Computed values

## molybdenum disulfide, free-standing 2D crystal, uniaxial ΔL/L_0 = +1.6% along the in-plane direction orthogonal to a shortest lattice vector
HSE06@PBE results
ionisation energy: 6.1 eV

## tin diselenide, free-standing 2D crystal, +6% in-plane biaxial strain
PBE results
ionisation energy: 6.6 eV

## tin selenide, free-standing 2D crystal, +2% in-plane biaxial strain
r²SCAN results
remark: doubtful: it relaxed to a cell whose proportions differ from the given one's by over 8%
ionisation energy: 5.0 eV

## GeSb2Se2Te2, sheet, +2.4% biaxial strain in its plane
HSEsol results
remark: doubtful
ionisation energy: 4.8 eV

## ReNbS2Te2, free-standing 2D crystal, +2.4% in-plane biaxial strain
PBE results
remark: doubtful
ionisation energy: 4.2 eV

## ZrSn3S8, free-standing 2D crystal
LDA results
ionisation energy: 6.8 eV

## Ge2PtS3Se3, free-standing 2D crystal
PBE results
remark: doubtful
ionisation energy: 5.5 eV

## Zr2SnPtS8, free-standing 2D crystal, keeping the Zr2SnPtSe8 lattice
HSE06 results
ionisation energy: 7.1 eV

## molybdenum ditelluride, free-standing 2D crystal, ε = +4.8% along the shortest lattice translation, zero transverse strain
PBE results
ionisation energy: 4.9 eV

## lead selenide, free-standing 2D crystal, uniaxial ΔL/L_0 = +0.5% along the in-plane direction orthogonal to a shortest lattice vector
r²SCAN results
ionisation energy: 4.6 eV

## Sb2SeTe2, sheet, +1% biaxial strain in its plane
PBEsol results
remark: doubtful
ionisation energy: 5.5 eV

## As2SeS2, free-standing 2D crystal, +2% in-plane biaxial strain
RPBE results
ionisation energy: 5.7 eV

## WMoSe4, free-standing 2D crystal
HSE06 results
remark: doubtful: the k-points may have missed a band edge, or a crossing of bands
ionisation energy: 5.4 eV

## ZnSnBr6, sheet
PBEsol results
ionisation energy: 7.1 eV

## cadmium bromide, free-standing 2D crystal
PBE+D3 results
ionisation energy: 7.4 eV

## YInSe2Cl2, sheet
RPBE results
remark: doubtful
ionisation energy: 6.5 eV

## SnSSe, sheet, +2.4% uniaxial strain along a shortest lattice vector, other dimensions held
PBEsol results
remark: doubtful
ionisation energy: 6.4 eV

## BiSbSeTe2, sheet
TPSS results
remark: doubtful
ionisation energy: 5.2 eV

## Zr2S3Se, free-standing 2D crystal
LDA+SOC results
ionisation energy: 6.8 eV

## In2SbF, sheet
vdW-DF-C09 results
remark: doubtful
ionisation energy: 3.9 eV

## BiSbTe3, sheet
HSE06@PBE results
remark: doubtful
ionisation energy: 4.3 eV

## SnPtS2Se2, free-standing 2D crystal
LDA results
remark: doubtful
ionisation energy: 5.6 eV

## PbO, sheet
HSE03 results
ionisation energy: 5.3 eV

## germanium monosulfide, free-standing 2D crystal, keeping the GeSe lattice
PBE+SOC results
ionisation energy: 5.0 eV